amorphous In-Ga-Zn-O (In:Ga:Zn = 1:4:1), Zn atom (neighbours O at 1.88, 1.93, 2.04 and 2.09 Å; nearest metal Ga at 2.93 Å; 2.67 Å from the defect) at an O vacancy (charge +2; the missing O was bonded to 2 Ga and 1 Zn; nearest metals Ga at 2.0 Å, Ga at 2.3 Å, Ga at 2.6 Å, Zn at 2.7 Å and In at 3.4 Å)
functional: r2SCAN meta-GGA
remark: such values missed their lab check; a learned potential made the glass; includes a lasting rearrangement of the glass
quadrupole coupling C_Q of ⁶⁷Zn: 27.0 MHz
field-gradient asymmetry η: 0.81

orthorhombic Hf0.5Zr0.5O2(100) on amorphous SiO2, Zr atom (bonded to 6 O at 2.04 to 2.26 Å; 2.3 Å from the defect's centre; 4.0 Å into the orthorhombic Hf0.5Zr0.5O2 from the interface) at an O vacancy (charge +2; 4.5 Å into the orthorhombic Hf0.5Zr0.5O2 from the interface) in a stack
functional: r2SCAN ΔSCF on HSE06 geometries
remark: atoms' shifts narrowly missed their lab check; one small model of the interface; the alloy is an ordered stand-in
core-level Zr 3d binding-energy shift (relative to the mean line inside the orthorhombic Hf0.5Zr0.5O2 without the defect): 0.40 eV